Simulation summary

LDA gives As substituting for Se (next to 1 Cd and 3 Zn) in Cd3Zn2S2Se3 (Cm) (1 in 9) (remark: doubtful: it includes the strain energy of another functional's geometry) a substitutional energy of 1.9 eV.

HSE06 gives a substitutional Te impurity at the P site in orthorhombic Ga3N2P (Imm2, #44) (1 in 5) (remark: doubtful: it includes the strain energy of another functional's geometry) a substitutional energy of 2.5 eV.

PBEsol predicts that a substitutional Ti impurity at the Zr site (site 2 of 2) in hexagonal CaZr3N4 (P63/mmc, #194) (1 in 18) has a substitutional energy of 0.6 eV.

HSE06 predicts that a substitutional Cl impurity at the S site (site 2 of 3) in trigonal Mg2Cd2S3Se (P3m1, #156) (1 in 12) (remark: doubtful: it includes the strain energy of another functional's geometry) has a substitutional energy of 1.5 eV.

PET-OMat-S (machine-learned potential) gives a substitutional Cd impurity at the Ta site in cubic TaC (1 in 27) a substitutional energy of 5.2 eV.

r²SCAN+rVV10 predicts that a substitutional Hg impurity at the Al site in tetragonal RuAl2 (I4/mmm, #139) (1 in 18) (remark: doubtful: it includes the strain energy of another functional's geometry) has a substitutional energy of 2.5 eV.

r2SCAN predicts that a substitutional Sc impurity at the Ca site (site 1 of 2) in orthorhombic Ca3MnN4 (Pmn21, #31) (1 in 12) has a substitutional energy of -1.6 eV.

r2SCAN gives a substitutional Ge impurity at the Al site (9-fold site) in tetragonal LaIrAl6 (P4/mmm, #123) (1 in 24) a substitutional energy of 0.5 eV.